First-principles data

Sr₃VN₃ (No. 63), neutral vacant Sr site (Va_Sr) (site 2 of 2), relative to the pure elements, supercell of 28 atoms by PBEsol → energy of formation 3.47 eV
Pt₃S₂Te₂Se₂, 2D sheet by r²SCAN → heat of formation -0.40 eV atom⁻¹